Simulation summary

[G₀W₀@r²SCAN + r²SCAN relaxation energies] beta-Ga2O3, Pt_i (remark: a lower state may be missing; spin-orbit coupling matters here, and is left out; less sure for a partly filled d or f shell; an unsure finite-size correction; the host's gap may be too narrow; not converged with the cell's size; not checked against measurements): transition level ε(2+/4+) measured from the VBM = 1.79 eV
[HSE06] Ga substitutional at the Sn site of freestanding single-layer 1T-SnSe2 (remark: such values missed their lab check): transition level ε(-/+) measured from the VBM = 0.81 eV, transition level ε(-/+) measured down from the CBM = 0.71 eV, ε(+1/-1) − E_vac = -5.77 eV
[HSE06] cubic SrTiO3, Cu_Sr (remark: less sure for a partly filled d or f shell; the host's gap is unsure; this method missed its lab check): transition level ε(0/+) measured from the VBM = 1.02 eV, transition level ε(0/+) measured down from the CBM = 2.31 eV, transition level ε(-/0) measured from the VBM = 2.54 eV, transition level ε(-/0) measured down from the CBM = 0.79 eV
[HSE06] monoclinic HfO2 in P21/c, Os on Hf's site, net spin 1 μB at charge -1 and 0 μB at charge -2: transition level ε(2-/-) measured from the VBM = 4.62 eV, transition level ε(2-/-) measured down from the CBM = 1.10 eV